Simulation summary

1. monoclinic Li2CoGeS4 [Pc, monoclinic]: r2SCAN and HSE06 46 component of the elastic stiffness tensor in Voigt notation -0.8 GPa
2. monoclinic CaMoO3 [P21/c, monoclinic]: r2SCAN+U and HSE06 wavenumber of the highest-lying longitudinal polar phonon 717 cm⁻¹
3. Nb2TeS3 [Pm]: r2SCAN+rVV10 average phonon frequency 218 cm⁻¹, Debye temperature from the first moment of the phonon density of states 418 K, max. phononic bandgap width 28 cm⁻¹, ZPE 40.6 meV atom⁻¹, specific heat cv at 298 K 0.329 J g⁻¹ K⁻¹
4. monoclinic YIn3S6 [P21/m, monoclinic], conduction-band electrons: HSE06 + SOC Seebeck coefficient (1e+18 cm⁻³ doping, 600 K) -406 uV/K, Seebeck coefficient (1e+19 cm⁻³ doping, 600 K) -224 uV/K, Seebeck coefficient (1e+20 cm⁻³ doping, 600 K) -109 uV/K, Seebeck coefficient (1e+21 cm⁻³ doping, 600 K) -38 uV/K
5. trigonal P2TeO6F2 [P-3, trigonal]: HSE electronic contribution to the dielectric constant 2.91, refractive index n 1.71, refractive index anisotropy (Δn) 0.188, below-gap reflectance 0.068, electronic contribution to the polarizability 14.4 Å³ per formula unit
6. BaGeSe2 [Pmc21]: r2SCAN+rVV10 and r2SCAN 44 component of the elastic stiffness tensor in Voigt notation 20.7 GPa, 55 component of the elastic stiffness tensor in Voigt notation 26.0 GPa, 66 component of the elastic stiffness tensor in Voigt notation 34.4 GPa
7. BeSiAsP [I212121], holes: r2SCAN + SOC Seebeck coefficient (1e+18 cm⁻³ doping, 900 K) 661 uV/K, Seebeck coefficient (1e+19 cm⁻³ doping, 900 K) 470 uV/K, Seebeck coefficient (1e+20 cm⁻³ doping, 900 K) 279 uV/K, Seebeck coefficient (1e+21 cm⁻³ doping, 900 K) 118 uV/K
8. Hf6GaBi2 [P-62m]: PBEsol + SOC superconducting critical temperature Tc at μ* = 0.10 0.00 K, superconducting critical temperature Tc at μ* = 0.16 0.00 K
9. cubic Ag3(SO4)F [P-43m, cubic], conduction-band electrons: HSE06 + SOC Seebeck coefficient (1e+18 cm⁻³ doping, 300 K) -390 uV/K, Seebeck coefficient (1e+19 cm⁻³ doping, 300 K) -200 uV/K, Seebeck coefficient (1e+20 cm⁻³ doping, 300 K) -61 uV/K
10. rhombohedral Mg3MoO6 [R3, rhombohedral]: r²SCAN spontaneous polarization 82.0 μC/cm2, ferroelectric switching barrier (upper bound) 68.7 meV atom⁻¹, polar well depth ΔE per atom (upper bound) 46.9 meV atom⁻¹, upper bound on the ideal switching field 53.7 MV/cm, nonpolar reference energy per atom above the polar state 46.9 meV atom⁻¹
11. trigonal Mg2Al2Se4S [P-3m1, trigonal], for T = 300 K: r2SCAN+rVV10 κ_lat 5.5 W/m-K, lattice thermal conductivity κ_pure of isotopically pure material 5.7 W/m-K, lattice thermal conductivity at a crystallite size of 100 nm 3.8 W/m-K, lattice component of thermal diffusivity 3.3 mm²/s, CV/V 1.67 MJ/(m³ K), anharmonic phonon linewidth as a percentage of phonon frequency (weighted by heat capacity) 2.3
12. orthorhombic YRhGe2 [Immm, orthorhombic]: r²SCAN superconducting critical temperature Tc at μ* = 0.10 0.14 K, superconducting critical temperature Tc at μ* = 0.16 0.00 K